Computed values

When the neutral phosphorus vacancy in HfRh₆SiP₃ [#174] (33-atom host supercell, chemical potentials taken from the elemental phases) is calculated with MS-B86bl (remark: doubtful: it includes the strain energy of another functional's geometry), the defect formation energy is 2.81 eV.